With RPBE, we obtain for interstitial oxygen at the commensurate Ru(0001)/NiAl(110) interface (solute coverage 1 atom per 0.93 nm², 8:15 coincidence cell, 30° rotation, Ru strained -0.2% and -2.2%) (remark: not checked against measurements; an idealized interface, with no sites tried inside the Ru) a segregation energy from an interstitial site in bulk NiAl (negative if bound) (most stable site) of -0.64 eV.
Calculations on interstitial F at the Σ3 (112)[1-10] symmetric tilt grain boundary in NiAl with the CsCl structure (A = 0.80 nm² per solute) with RPBE (remark: not checked against measurements) yield a segregation energy from an interstitial site in bulk NiAl (negative if bound) (most stable site) of -0.81 eV.
With r²SCAN+rVV10, we obtain for interstitial H at the coincidence interface of NiAl(110) with two sheets of graphene (most stable interstitial site, one solute atom per 1.04 nm², matched at 9:20 surface cells, rotated by 30°, graphene strained by 0.8% and -1.2%) (remark: not checked against measurements; an idealized interface, with no sites tried inside the graphene) a segregation energy from an interstitial site in bulk NiAl (negative if bound) of -1.21 eV.